[r2SCAN+rVV10] wurtzite AlN with 16.7% Zn and 16.7% Ti on the cation sublattice, (0001) film, 0% biaxial strain, one Al32Zn8Ti8N48 SQS, single-domain: e33^clamped-ion = -0.71 C m⁻², internal-strain contribution to the piezoelectric constant e33 = 2.32 C m⁻², unrelaxed-ion elastic constant C33 = 422 GPa